First-principles data

Within r2SCAN, a neutral Mo vacancy (next to 2 Mo, 5 Se and 1 Te) in ordered MoSe1.5Te0.5 (Pm) (24-atom supercell, referenced to the pure elements) (remark: doubtful: it includes the strain energy of another functional's geometry) is found to have a formation energy of 2.88 eV. Within HSE06, a neutral Ta-on-Cu antisite in TaIr2Cu (I4/mmm) (32-atom cell, from the pure elements) (remark: doubtful: it includes the strain energy of another functional's geometry) is found to have a formation energy of -1.26 eV. A neutral interstitial Cu atom in Cs2AgIrCl6 (Fm-3m) (30-atom supercell, referenced to the pure elements) was studied in vdW-DF (remark: doubtful: it includes the strain energy of another functional's geometry), where its formation energy equals 2.56 eV. A neutral Sb vacancy in Cs5CuSb2 (R-3m) (32-atom supercell, referenced to the pure elements) was studied in SevenNet-0 (machine-learned potential), where its formation energy equals 1.69 eV. A neutral Zn vacancy (next to 4 Pd and 4 Zn) in HfPdZn2 (F-43m) (32-atom cell, from the pure elements) was studied in r2SCAN, where its formation energy equals 2.24 eV. A neutral O vacancy (site 4 of 8) in ordered Mg0.125Zn0.875O (R3m) (48-atom supercell, referenced to the pure elements) was studied in MACE-MPA-0 (machine-learned potential), where its formation energy equals 4.26 eV. Within SevenNet-0 (machine-learned potential), the neutral Ge self-interstitial in Ti2Fe3Ge2 (R3m) (28-atom supercell, referenced to the pure elements) is found to have a formation energy of 1.31 eV. A neutral Ca-on-Pt antisite in Ca2PtNiN (P4/mmm) (30-atom cell, from the pure elements) was studied in r2SCAN, where its formation energy equals 2.64 eV. Neutral P on the Na site in Na2TlPS4 (I-42m) (32-atom supercell, referenced to the pure elements) was studied in r2SCAN+SOC (remark: doubtful: it includes the strain energy of another functional's geometry), where its formation energy equals 4.66 eV. The neutral C self-interstitial in HfWRuC (P-6m2) (32-atom supercell, referenced to the pure elements) was studied in r2SCAN, where its formation energy equals 0.09 eV. Neutral P on the Be site in SrBe2P2 (I4/mmm) (25-atom supercell, referenced to the pure elements) was studied in PET-MAD-S 1.6 (machine-learned potential), where its formation energy equals 3.50 eV. Within PBEsol, a neutral In vacancy (site 1 of 2) in CdIn2SeTe3 (P1) (35-atom supercell, referenced to the pure elements) is found to have a formation energy of 2.71 eV. Within r2SCAN+D3(BJ), the neutral Au self-interstitial in AuRhO2 (P63/mmc) (32-atom supercell, referenced to the pure elements) is found to have a formation energy of 6.21 eV. A neutral Ta vacancy (site 2 of 2) in HfTa4Nb2C7 (C2/m) (28-atom supercell, referenced to the pure elements) was studied in PBEsol, where its formation energy equals 5.03 eV. A neutral O vacancy (site 9 of 9) in YZr4O9 (P1) (28-atom supercell, referenced to the pure elements) was studied in MACE-MPA-0 (machine-learned potential), where its formation energy equals 6.95 eV. Within HSE06, a neutral Hf vacancy in HfPt6Ag (P4/mmm) (32-atom supercell, referenced to the pure elements) (remark: doubtful: it includes the strain energy of another functional's geometry) is found to have a formation energy of 6.45 eV. Within r2SCAN, a neutral N vacancy (site 5 of 7) in Ga6AlN7 (Cm) (28-atom supercell, referenced to the pure elements) is found to have a formation energy of 4.14 eV. Within SevenNet-l3i5 (machine-learned potential), neutral S on the Ni site in nickel cobalt sulphide (Fd-3m) (28-atom supercell, referenced to the pure elements) (remark: doubtful) is found to have a formation energy of 2.93 eV. Neutral Cd on the Zn site in ordered Mg0.5Cd0.25Zn0.25Te (Amm2) (48-atom supercell, referenced to the pure elements) was studied in r2SCAN+SOC (remark: doubtful: it includes the strain energy of another functional's geometry), where its formation energy equals -0.16 eV. Within SCAN+rVV10, a neutral Sb interstitial in Ga5Al2As6Sb (R3m) (42-atom cell, from the pure elements) (remark: doubtful: it includes the strain energy of another functional's geometry) is found to have a formation energy of 3.73 eV. Within HSE06, neutral Sc on the Pt site in Sc4IrPt2Zn (R-3m) (32-atom supercell, referenced to the pure elements) (remark: doubtful: it includes the strain energy of another functional's geometry) is found to have a formation energy of 3.56 eV. Within PBEsol, neutral Sc on the Pd site in Sc4Pd2AgGa (R-3m) (32-atom supercell, referenced to the pure elements) is found to have a formation energy of 2.19 eV. A neutral Cu-on-La antisite in La2Ir3CuAl4 (C222) (30-atom cell, from the pure elements) was studied in r2SCAN, where its formation energy equals 3.48 eV. A neutral I vacancy (next to 3 Sr) in a sheet of Sr2CaI6 (45-atom supercell, referenced to the pure elements) was studied in LDA (remark: doubtful: it includes the strain energy of another functional's geometry), where its formation energy equals 4.76 eV.